Relaxed structures from a DFT study of Al(CH3CH(CH2)CH3)3 adsorbed on Al-terminated RuAl(100) precovered with 2.5 (Cp) per nm²

They can include metastable forms and reference structures, such as a clean host or a free molecule. Learned potentials proposed many of the starting structures, and made any amorphous part.

A slab (Al73C32H47Ru54), relaxed in rev-vdW-DF2 with the first 72 atoms held:
206
Lattice="12.6974 0 0 0 12.6974 0 0 0 30" pbc="T T F"
Al 0 0 6
Al 4.233 0 6
Al 8.465 0 6
Al 2.116 2.116 6
Al 6.349 2.116 6
Al 10.581 2.116 6
Al 0 4.233 6
Al 4.233 4.233 6
Al 8.465 4.233 6
Al 2.116 6.349 6
Al 6.349 6.349 6
Al 10.581 6.349 6
Al 0 8.465 6
Al 4.233 8.465 6
Al 8.465 8.465 6
Al 2.116 10.581 6
Al 6.349 10.581 6
Al 10.581 10.581 6
Ru 2.116 0 7.496
Ru 6.349 0 7.496
Ru 10.581 0 7.496
Ru 0 2.116 7.496
Ru 4.233 2.116 7.496
Ru 8.465 2.116 7.496
Ru 2.116 4.233 7.496
Ru 6.349 4.233 7.496
Ru 10.581 4.233 7.496
Ru 0 6.349 7.496
Ru 4.233 6.349 7.496
Ru 8.465 6.349 7.496
Ru 2.116 8.465 7.496
Ru 6.349 8.465 7.496
Ru 10.581 8.465 7.496
Ru 0 10.581 7.496
Ru 4.233 10.581 7.496
Ru 8.465 10.581 7.496
Al 0 0 8.993
Al 4.233 0 8.993
Al 8.465 0 8.993
Al 2.116 2.116 8.993
Al 6.349 2.116 8.993
Al 10.581 2.116 8.993
Al 0 4.233 8.993
Al 4.233 4.233 8.993
Al 8.465 4.233 8.993
Al 2.116 6.349 8.993
Al 6.349 6.349 8.993
Al 10.581 6.349 8.993
Al 0 8.465 8.993
Al 4.233 8.465 8.993
Al 8.465 8.465 8.993
Al 2.116 10.581 8.993
Al 6.349 10.581 8.993
Al 10.581 10.581 8.993
Ru 2.116 0 10.489
Ru 6.349 0 10.489
Ru 10.581 0 10.489
Ru 0 2.116 10.489
Ru 4.233 2.116 10.489
Ru 8.465 2.116 10.489
Ru 2.116 4.233 10.489
Ru 6.349 4.233 10.489
Ru 10.581 4.233 10.489
Ru 0 6.349 10.489
Ru 4.233 6.349 10.489
Ru 8.465 6.349 10.489
Ru 2.116 8.465 10.489
Ru 6.349 8.465 10.489
Ru 10.581 8.465 10.489
Ru 0 10.581 10.489
Ru 4.233 10.581 10.489
Ru 8.465 10.581 10.489
Al 4.237 0.013 11.961
Al 2.131 2.125 11.957
Al 6.347 2.105 11.962
Al 10.569 2.116 11.966
Al 4.215 4.223 11.966
Al 8.483 4.227 11.955
Al 0.001 4.254 11.981
Al 2.109 6.348 11.973
Al 10.59 6.338 11.963
Al 6.342 6.374 11.963
Al 0.011 8.455 11.975
Al 4.234 8.464 11.969
Al 8.449 8.474 11.962
Al 2.111 10.574 11.958
Al 6.361 10.567 11.98
Al 10.576 10.599 11.969
Al 8.467 12.696 11.968
Al 12.693 12.683 11.957
Ru 6.348 4.248 13.447
Ru 2.13 0.004 13.503
Ru 8.492 2.126 13.542
Ru 12.688 2.133 13.453
Ru 4.245 6.346 13.515
Ru 8.447 6.348 13.494
Ru 10.597 8.482 13.461
Ru 4.255 10.6 13.491
Ru 8.451 10.579 13.55
Ru 12.687 10.572 13.544
Ru 6.336 12.696 13.52
Ru 4.222 2.098 13.576
Ru 2.12 4.23 13.551
Ru 10.576 4.234 13.552
Ru 12.693 6.331 13.575
Ru 6.358 8.448 13.596
Ru 2.079 8.465 13.552
Ru 10.589 12.683 13.551
Al 2.137 10.593 14.749
Al 0.021 0.04 14.757
Al 8.46 0.006 14.764
Al 2.063 2.109 14.79
Al 6.362 2.158 14.753
Al 4.285 4.232 14.815
Al 8.415 4.252 14.807
Al 2.129 6.343 14.786
Al 10.553 6.384 14.762
Al 8.516 8.448 14.782
Al 4.211 8.479 14.751
Al 10.642 2.113 14.857
Al 12.692 4.173 14.931
Al 6.349 6.287 14.928
Al 12.627 8.447 14.943
Al 10.565 10.537 14.874
Al 6.325 10.584 14.91
Al 4.225 12.663 14.895
C 6.315 5.82 17.143
C 12.543 3.682 17.169
C 12.172 8.539 17.214
H 6.33 0.288 17.326
C 11.287 2.976 17.265
H 10.308 3.449 17.321
C 5.21 4.904 17.304
C 7.512 5.041 17.34
C 11.703 9.894 17.281
C 6.002 10.779 17.262
H 12.338 10.778 17.287
C 5.635 12.147 17.309
C 4.224 12.248 17.346
C 0.872 2.701 17.389
H 12.657 4.737 17.436
H 4.164 5.2 17.387
H 8.516 5.457 17.435
H 6.251 6.877 17.419
C 11.015 7.706 17.423
H 4.71 8.933 17.36
C 10.303 9.884 17.403
C 4.782 10.021 17.433
H 3.662 0.465 17.544
C 0.275 1.441 17.523
C 11.557 1.61 17.456
H 1.934 2.928 17.508
C 5.725 3.618 17.519
C 7.148 3.7 17.536
H 0.495 8.242 17.476
C 9.882 8.515 17.509
H 7.005 10.403 17.47
C 3.707 10.916 17.454
H 10.816 0.825 17.6
H 11.041 6.621 17.556
H 2.653 10.648 17.551
H 9.671 10.759 17.563
H 0.796 0.504 17.72
H 5.136 2.716 17.69
H 7.83 2.872 17.724
H 8.863 8.176 17.713
H 1.982 5.937 18.027
H 2.764 8.256 18.236
H 6.605 8.477 18.909
C 1.938 5.871 19.131
C 2.872 8.227 19.343
H 2.05 4.809 19.411
H 0.93 6.197 19.44
H 3.995 6.38 19.432
H 2.139 12.578 19.57
H 1.909 8.614 19.729
H 8.2 10.362 19.654
H 1.553 10.897 19.713
C 3.011 6.756 19.773
C 6.168 8.454 19.928
Al 4.403 9.433 19.857
H 5.918 7.388 20.096
H 4.563 11.957 20.207
C 1.764 11.822 20.278
C 7.792 10.271 20.674
H 0.807 12.188 20.684
H 8.128 8.168 20.794
H 6.993 11.022 20.783
C 7.268 8.855 20.929
C 4.163 11.151 20.855
C 2.974 6.619 21.297
H 8.6 10.53 21.377
C 2.781 11.57 21.394
H 3.103 5.572 21.613
H 2.008 6.975 21.693
H 4.863 11.112 21.71
H 3.769 7.212 21.777
H 2.063 9.576 21.918
H 2.898 12.53 21.936
C 6.793 8.689 22.375
C 2.242 10.551 22.401
H 6.461 7.656 22.564
H 5.947 9.359 22.597
H 1.289 10.884 22.841
H 7.597 8.921 23.091
H 2.956 10.39 23.224

A slab (Al73C32H47Ru54), relaxed in rev-vdW-DF2 with the first 72 atoms held:
206
Lattice="12.6974 0 0 0 12.6974 0 0 0 30" pbc="T T F"
Al 0 0 6
Al 4.233 0 6
Al 8.465 0 6
Al 2.116 2.116 6
Al 6.349 2.116 6
Al 10.581 2.116 6
Al 0 4.233 6
Al 4.233 4.233 6
Al 8.465 4.233 6
Al 2.116 6.349 6
Al 6.349 6.349 6
Al 10.581 6.349 6
Al 0 8.465 6
Al 4.233 8.465 6
Al 8.465 8.465 6
Al 2.116 10.581 6
Al 6.349 10.581 6
Al 10.581 10.581 6
Ru 2.116 0 7.496
Ru 6.349 0 7.496
Ru 10.581 0 7.496
Ru 0 2.116 7.496
Ru 4.233 2.116 7.496
Ru 8.465 2.116 7.496
Ru 2.116 4.233 7.496
Ru 6.349 4.233 7.496
Ru 10.581 4.233 7.496
Ru 0 6.349 7.496
Ru 4.233 6.349 7.496
Ru 8.465 6.349 7.496
Ru 2.116 8.465 7.496
Ru 6.349 8.465 7.496
Ru 10.581 8.465 7.496
Ru 0 10.581 7.496
Ru 4.233 10.581 7.496
Ru 8.465 10.581 7.496
Al 0 0 8.993
Al 4.233 0 8.993
Al 8.465 0 8.993
Al 2.116 2.116 8.993
Al 6.349 2.116 8.993
Al 10.581 2.116 8.993
Al 0 4.233 8.993
Al 4.233 4.233 8.993
Al 8.465 4.233 8.993
Al 2.116 6.349 8.993
Al 6.349 6.349 8.993
Al 10.581 6.349 8.993
Al 0 8.465 8.993
Al 4.233 8.465 8.993
Al 8.465 8.465 8.993
Al 2.116 10.581 8.993
Al 6.349 10.581 8.993
Al 10.581 10.581 8.993
Ru 2.116 0 10.489
Ru 6.349 0 10.489
Ru 10.581 0 10.489
Ru 0 2.116 10.489
Ru 4.233 2.116 10.489
Ru 8.465 2.116 10.489
Ru 2.116 4.233 10.489
Ru 6.349 4.233 10.489
Ru 10.581 4.233 10.489
Ru 0 6.349 10.489
Ru 4.233 6.349 10.489
Ru 8.465 6.349 10.489
Ru 2.116 8.465 10.489
Ru 6.349 8.465 10.489
Ru 10.581 8.465 10.489
Ru 0 10.581 10.489
Ru 4.233 10.581 10.489
Ru 8.465 10.581 10.489
Al 4.235 0.018 11.965
Al 8.466 0 11.966
Al 2.135 2.121 11.965
Al 6.337 2.106 11.967
Al 10.571 2.118 11.961
Al 4.223 4.224 11.966
Al 8.481 4.228 11.957
Al 12.692 4.252 11.97
Al 10.59 6.336 11.958
Al 2.116 6.351 11.973
Al 6.34 6.369 11.965
Al 0.015 8.463 11.973
Al 4.233 8.46 11.971
Al 8.448 8.474 11.96
Al 2.109 10.578 11.963
Al 6.364 10.567 11.978
Al 10.579 10.597 11.966
Al 0.001 12.683 11.959
Ru 2.129 0.016 13.513
Ru 0.012 2.12 13.451
Ru 8.472 2.131 13.532
Ru 2.123 4.22 13.529
Ru 6.356 4.249 13.461
Ru 8.45 6.346 13.489
Ru 4.25 6.357 13.536
Ru 10.593 8.484 13.455
Ru 4.258 10.597 13.472
Ru 8.448 10.58 13.546
Ru 12.694 10.591 13.547
Ru 6.336 12.689 13.522
Ru 10.593 12.677 13.542
Ru 4.198 2.091 13.596
Ru 10.563 4.238 13.572
Ru 0.001 6.346 13.567
Ru 6.362 8.446 13.587
Ru 2.088 8.468 13.562
Al 8.464 0.007 14.757
Al 0.022 0.052 14.8
Al 10.626 2.103 14.775
Al 6.34 2.152 14.754
Al 0.002 4.182 14.822
Al 4.271 4.23 14.782
Al 2.133 6.334 14.782
Al 10.558 6.392 14.753
Al 8.517 8.45 14.782
Al 4.223 8.505 14.778
Al 2.148 10.603 14.755
Al 2.045 2.116 14.93
Al 8.407 4.254 14.858
Al 6.361 6.293 14.932
Al 12.626 8.476 14.899
Al 10.567 10.541 14.867
Al 6.319 10.566 14.923
Al 4.226 12.644 14.897
C 1.584 2.17 17.157
C 7.806 5.147 17.233
C 6.552 5.864 17.161
C 6.002 10.633 17.218
H 6.29 0.157 17.253
C 0.658 3.267 17.3
H 8.79 5.611 17.264
C 12.032 8.703 17.251
C 11.487 10.031 17.252
H 12.069 10.95 17.273
C 5.611 12.005 17.271
C 0.817 0.968 17.362
H 2.645 2.264 17.408
H 0.944 4.316 17.378
C 5.525 4.896 17.437
H 6.46 6.925 17.414
H 0.386 8.464 17.435
C 4.804 9.857 17.421
C 10.088 9.937 17.385
H 7.014 10.277 17.428
C 4.205 12.071 17.366
C 12.073 2.743 17.52
C 7.529 3.79 17.468
C 10.933 7.809 17.452
C 9.745 8.554 17.501
H 4.769 8.773 17.54
C 3.72 10.725 17.496
H 9.404 10.777 17.501
H 1.236 12.663 17.456
H 3.629 0.277 17.569
C 12.17 1.322 17.55
H 8.27 3.002 17.601
C 6.115 3.637 17.584
H 4.465 5.126 17.555
H 11.016 6.726 17.567
H 11.346 0.632 17.737
H 11.167 3.328 17.687
H 8.749 8.156 17.703
H 2.682 10.431 17.662
H 5.589 2.705 17.796
H 2.677 7.409 17.907
H 0.416 6.29 18.31
H 2.535 5.115 18.837
H 4.019 7.107 19.044
C 2.925 7.214 18.968
H 0.862 10.25 19.186
H 9.96 5.649 19.336
C 0.683 6.096 19.369
C 2.21 5.963 19.479
H 2.636 8.107 19.546
H 0.219 5.116 19.591
H 0.983 11.887 19.884
H 7.828 6.78 20.004
H 11.14 10.179 20.13
C 1.137 10.816 20.094
H 7.712 5.017 20.23
H 2.211 10.656 20.276
C 9.751 5.819 20.412
H 9.921 7.984 20.428
Al 12.376 7.425 20.474
C 8.229 5.927 20.575
H 9.784 3.672 20.837
C 2.648 5.617 20.904
C 10.455 7.112 20.855
H 11.351 11.755 20.925
H 3.736 5.455 20.961
C 11.509 10.672 21.046
H 11.359 4.469 21.057
C 10.272 4.599 21.178
H 2.15 4.7 21.257
C 0.29 10.352 21.279
H 7.975 6.088 21.635
H 2.397 6.431 21.605
C 0.525 8.857 21.575
H 1.612 8.677 21.661
H 10.884 10.329 21.886
H 10.326 7.226 21.952
H 0.619 10.937 22.16
H 10.066 4.709 22.256
H 0.114 8.634 22.582

A slab (Al73C32H47Ru54), relaxed in rev-vdW-DF2 with the first 72 atoms held:
206
Lattice="12.6974 0 0 0 12.6974 0 0 0 30" pbc="T T F"
Al 0 0 6
Al 4.233 0 6
Al 8.465 0 6
Al 2.116 2.116 6
Al 6.349 2.116 6
Al 10.581 2.116 6
Al 0 4.233 6
Al 4.233 4.233 6
Al 8.465 4.233 6
Al 2.116 6.349 6
Al 6.349 6.349 6
Al 10.581 6.349 6
Al 0 8.465 6
Al 4.233 8.465 6
Al 8.465 8.465 6
Al 2.116 10.581 6
Al 6.349 10.581 6
Al 10.581 10.581 6
Ru 2.116 0 7.496
Ru 6.349 0 7.496
Ru 10.581 0 7.496
Ru 0 2.116 7.496
Ru 4.233 2.116 7.496
Ru 8.465 2.116 7.496
Ru 2.116 4.233 7.496
Ru 6.349 4.233 7.496
Ru 10.581 4.233 7.496
Ru 0 6.349 7.496
Ru 4.233 6.349 7.496
Ru 8.465 6.349 7.496
Ru 2.116 8.465 7.496
Ru 6.349 8.465 7.496
Ru 10.581 8.465 7.496
Ru 0 10.581 7.496
Ru 4.233 10.581 7.496
Ru 8.465 10.581 7.496
Al 0 0 8.993
Al 4.233 0 8.993
Al 8.465 0 8.993
Al 2.116 2.116 8.993
Al 6.349 2.116 8.993
Al 10.581 2.116 8.993
Al 0 4.233 8.993
Al 4.233 4.233 8.993
Al 8.465 4.233 8.993
Al 2.116 6.349 8.993
Al 6.349 6.349 8.993
Al 10.581 6.349 8.993
Al 0 8.465 8.993
Al 4.233 8.465 8.993
Al 8.465 8.465 8.993
Al 2.116 10.581 8.993
Al 6.349 10.581 8.993
Al 10.581 10.581 8.993
Ru 2.116 0 10.489
Ru 6.349 0 10.489
Ru 10.581 0 10.489
Ru 0 2.116 10.489
Ru 4.233 2.116 10.489
Ru 8.465 2.116 10.489
Ru 2.116 4.233 10.489
Ru 6.349 4.233 10.489
Ru 10.581 4.233 10.489
Ru 0 6.349 10.489
Ru 4.233 6.349 10.489
Ru 8.465 6.349 10.489
Ru 2.116 8.465 10.489
Ru 6.349 8.465 10.489
Ru 10.581 8.465 10.489
Ru 0 10.581 10.489
Ru 4.233 10.581 10.489
Ru 8.465 10.581 10.489
Al 4.235 0.018 11.964
Al 8.467 -0.001 11.967
Al 2.134 2.121 11.965
Al 6.337 2.104 11.967
Al 10.572 2.117 11.962
Al 4.222 4.224 11.967
Al 8.48 4.227 11.957
Al 12.692 4.251 11.97
Al 2.117 6.35 11.973
Al 10.591 6.336 11.957
Al 6.34 6.367 11.964
Al 0.016 8.464 11.973
Al 4.233 8.458 11.971
Al 8.449 8.474 11.959
Al 2.108 10.577 11.963
Al 6.365 10.566 11.977
Al 10.579 10.597 11.966
Al 0 12.682 11.96
Ru 2.128 0.015 13.51
Ru 0.012 2.117 13.453
Ru 8.472 2.13 13.533
Ru 2.124 4.218 13.533
Ru 6.356 4.246 13.459
Ru 8.451 6.344 13.487
Ru 4.251 6.356 13.539
Ru 10.595 8.483 13.455
Ru 4.258 10.595 13.47
Ru 8.449 10.579 13.547
Ru 6.337 12.688 13.523
Ru 10.594 12.677 13.545
Ru 4.198 2.089 13.597
Ru 10.561 4.239 13.573
Ru 0.001 6.347 13.562
Ru 6.36 8.443 13.585
Ru 2.088 8.466 13.563
Ru 12.695 10.591 13.551
Al 8.464 0.007 14.759
Al 0.024 0.052 14.812
Al 10.627 2.104 14.776
Al 6.34 2.151 14.756
Al 0 4.186 14.81
Al 4.272 4.228 14.784
Al 2.131 6.333 14.783
Al 10.559 6.393 14.755
Al 8.516 8.447 14.775
Al 4.223 8.505 14.781
Al 2.149 10.602 14.753
Al 2.044 2.112 14.932
Al 8.406 4.254 14.86
Al 6.365 6.289 14.927
Al 12.628 8.474 14.908
Al 10.567 10.538 14.865
Al 6.319 10.564 14.924
Al 4.226 12.64 14.89
C 1.581 2.102 17.161
C 7.815 5.07 17.226
C 6.587 5.833 17.159
C 12.077 8.653 17.238
C 6.009 10.615 17.21
H 6.267 0.144 17.265
C 0.815 0.892 17.34
C 0.654 3.192 17.328
H 8.815 5.5 17.273
C 11.536 9.982 17.266
H 12.122 10.899 17.287
C 5.599 11.982 17.278
H 2.642 2.191 17.414
H 0.937 4.241 17.409
C 5.526 4.906 17.436
H 6.536 6.898 17.41
C 10.973 7.759 17.435
H 0.428 8.408 17.432
C 4.822 9.822 17.412
C 10.138 9.892 17.4
H 7.026 10.272 17.419
C 4.194 12.028 17.383
H 1.236 12.588 17.427
C 12.167 1.242 17.538
C 12.069 2.664 17.533
C 7.487 3.726 17.472
H 11.053 6.676 17.544
C 9.791 8.508 17.503
H 4.801 8.737 17.527
C 3.727 10.676 17.5
H 9.457 10.733 17.528
H 3.606 0.225 17.587
H 8.197 2.909 17.601
C 6.069 3.625 17.586
H 4.475 5.175 17.55
H 11.345 0.549 17.714
H 11.162 3.245 17.707
H 8.793 8.112 17.699
H 2.693 10.37 17.667
H 5.508 2.715 17.798
H 2.675 7.358 17.924
H 0.415 6.219 18.357
H 2.548 5.059 18.84
H 4.031 7.059 19.046
C 2.935 7.159 18.981
H 0.92 10.155 19.223
H 9.956 5.67 19.336
C 0.703 6.03 19.411
C 2.232 5.901 19.494
H 0.245 5.05 19.646
H 2.647 8.046 19.567
H 1.075 11.794 19.906
H 7.854 6.866 19.983
C 1.212 10.722 20.124
H 7.677 5.106 20.198
H 11.21 10.141 20.175
H 2.285 10.545 20.299
C 9.738 5.841 20.41
H 9.981 7.998 20.431
Al 12.412 7.367 20.52
C 8.219 5.997 20.553
H 9.696 3.693 20.829
H 3.784 5.387 20.947
C 2.695 5.547 20.909
C 10.478 7.108 20.867
H 11.45 11.713 20.968
H 11.294 4.436 21.064
C 11.59 10.627 21.09
C 10.212 4.602 21.176
H 2.206 4.626 21.264
C 0.367 10.283 21.319
H 7.957 6.161 21.612
H 2.453 6.355 21.619
C 0.577 8.786 21.626
H 1.661 8.591 21.717
H 10.962 10.296 21.931
H 10.333 7.227 21.961
H 0.711 10.869 22.194
H 10 4.716 22.252
H 0.158 8.575 22.632

A slab (Al73C32H47Ru54), relaxed in rev-vdW-DF2 with the first 72 atoms held:
206
Lattice="12.6974 0 0 0 12.6974 0 0 0 30" pbc="T T F"
Al 0 0 6
Al 4.233 0 6
Al 8.465 0 6
Al 2.116 2.116 6
Al 6.349 2.116 6
Al 10.581 2.116 6
Al 0 4.233 6
Al 4.233 4.233 6
Al 8.465 4.233 6
Al 2.116 6.349 6
Al 6.349 6.349 6
Al 10.581 6.349 6
Al 0 8.465 6
Al 4.233 8.465 6
Al 8.465 8.465 6
Al 2.116 10.581 6
Al 6.349 10.581 6
Al 10.581 10.581 6
Ru 2.116 0 7.496
Ru 6.349 0 7.496
Ru 10.581 0 7.496
Ru 0 2.116 7.496
Ru 4.233 2.116 7.496
Ru 8.465 2.116 7.496
Ru 2.116 4.233 7.496
Ru 6.349 4.233 7.496
Ru 10.581 4.233 7.496
Ru 0 6.349 7.496
Ru 4.233 6.349 7.496
Ru 8.465 6.349 7.496
Ru 2.116 8.465 7.496
Ru 6.349 8.465 7.496
Ru 10.581 8.465 7.496
Ru 0 10.581 7.496
Ru 4.233 10.581 7.496
Ru 8.465 10.581 7.496
Al 0 0 8.993
Al 4.233 0 8.993
Al 8.465 0 8.993
Al 2.116 2.116 8.993
Al 6.349 2.116 8.993
Al 10.581 2.116 8.993
Al 0 4.233 8.993
Al 4.233 4.233 8.993
Al 8.465 4.233 8.993
Al 2.116 6.349 8.993
Al 6.349 6.349 8.993
Al 10.581 6.349 8.993
Al 0 8.465 8.993
Al 4.233 8.465 8.993
Al 8.465 8.465 8.993
Al 2.116 10.581 8.993
Al 6.349 10.581 8.993
Al 10.581 10.581 8.993
Ru 2.116 0 10.489
Ru 6.349 0 10.489
Ru 10.581 0 10.489
Ru 0 2.116 10.489
Ru 4.233 2.116 10.489
Ru 8.465 2.116 10.489
Ru 2.116 4.233 10.489
Ru 6.349 4.233 10.489
Ru 10.581 4.233 10.489
Ru 0 6.349 10.489
Ru 4.233 6.349 10.489
Ru 8.465 6.349 10.489
Ru 2.116 8.465 10.489
Ru 6.349 8.465 10.489
Ru 10.581 8.465 10.489
Ru 0 10.581 10.489
Ru 4.233 10.581 10.489
Ru 8.465 10.581 10.489
Al 8.47 0 11.927
Al 6.341 10.568 11.938
Al 0.037 0.004 12.017
Al 4.195 0.024 11.977
Al 2.13 2.084 12.029
Al 6.329 2.138 11.977
Al 10.604 2.117 11.953
Al 0.01 4.196 11.961
Al 4.249 4.227 11.982
Al 8.449 4.263 11.967
Al 2.15 6.333 11.958
Al 6.343 6.326 12.011
Al 10.531 6.356 11.956
Al 8.463 8.445 11.966
Al 4.251 8.452 11.953
Al 12.689 8.507 11.959
Al 2.091 10.61 11.977
Al 10.6 10.58 11.957
Ru 12.686 6.359 13.362
Ru 8.467 10.554 13.445
Ru 6.365 0.027 13.481
Ru 8.455 2.124 13.456
Ru 2.111 4.25 13.504
Ru 10.596 4.258 13.474
Ru 2.1 8.414 13.468
Ru 6.385 8.434 13.546
Ru 10.578 8.462 13.498
Ru 4.213 10.591 13.459
Ru 10.581 12.695 13.492
Ru 0.024 2.134 13.568
Ru 4.26 2.118 13.578
Ru 6.359 4.209 13.592
Ru 4.229 6.351 13.552
Ru 8.44 6.391 13.578
Ru 12.671 10.566 13.561
Ru 2.095 0.014 13.866
Al 10.576 2.145 14.726
Al 4.227 8.476 14.729
Al 6.329 10.582 14.684
Al 8.478 12.655 14.695
Al 4.222 4.25 14.8
Al 8.501 4.251 14.758
Al 10.606 6.364 14.841
Al 2.102 10.445 14.764
Al 10.538 10.591 14.836
Al 4.332 12.681 14.793
Al 12.557 0.01 14.936
Al 0.002 4.315 14.902
Al 0.002 8.391 14.922
Al 2.152 2.272 14.998
Al 2.042 6.342 14.988
Al 8.522 8.482 14.987
Al 6.391 2.09 15.055
Al 6.337 6.299 15.069
H 8.176 1.553 16.35
H 8.093 10.086 16.408
Al 1.918 0.167 16.544
H 11.023 9.535 16.484
H 11.726 12.088 16.709
C 0.093 5.127 16.823
C 1.037 6.366 16.812
H 6.293 7.787 16.849
C 7.237 1.617 16.947
C 0.066 7.585 16.874
H 0.962 2.746 17.042
C 8.787 9.433 16.974
C 11.456 5.64 17.146
C 6.322 6.712 17.113
H 2.855 9.919 17.079
C 10.182 9.932 17.087
C 1.944 2.27 17.167
H 3.106 4.107 17.182
C 11.437 7.014 17.181
H 6.699 12.101 17.17
C 12.614 12.524 17.225
H 4.661 2.056 17.264
H 10.039 0.893 17.385
H 10.599 5.007 17.398
H 0.398 4.322 17.497
H 10.563 7.595 17.474
H 5.284 10.12 17.508
H 4.226 12.261 17.459
C 6.904 0.361 17.65
H 8.534 6.54 17.597
H 0.375 8.394 17.555
H 1.711 6.358 17.69
H 4.134 6.445 17.686
H 0.267 11.6 17.727
C 3.205 11.967 17.791
C 2.925 3.238 17.856
H 7.761 3.621 17.866
C 5.183 6.279 17.938
C 7.507 6.324 17.888
H 1.72 1.561 17.995
H 12.265 1.847 17.977
C 7.47 2.584 18.023
C 3.187 10.441 18.014
C 4.246 2.556 18.152
C 12.03 0.813 18.279
C 8.327 9.308 18.336
C 4.586 9.915 18.339
C 10.506 0.739 18.373
H 4.989 3.275 18.509
H 4.592 8.831 18.532
C 10.495 9.966 18.454
H 7.294 9.111 18.616
H 10.161 12.461 18.743
H 3.123 12.461 18.779
H 4.118 1.787 18.93
H 11.498 10.112 18.858
H 1.183 10.352 18.919
C 6.886 0.6 19
H 10.115 1.52 19.042
C 7.105 5.694 19.037
H 1.392 4.301 19.058
C 5.665 5.667 19.07
C 2.213 10.024 19.119
C 7.239 1.979 19.232
C 2.355 3.786 19.175
H 2.2 8.929 19.241
C 9.358 9.607 19.215
H 4.981 10.43 19.231
H 3.059 4.495 19.634
H 1.047 0.606 19.66
C 12.643 0.578 19.664
H 7.759 5.267 19.799
H 6.637 12.57 19.774
H 2.208 2.956 19.887
H 5.072 5.228 19.871
H 12.344 12.286 20.049
H 2.519 10.47 20.079
H 7.286 2.459 20.21
H 9.306 9.576 20.303
H 12.291 1.336 20.38
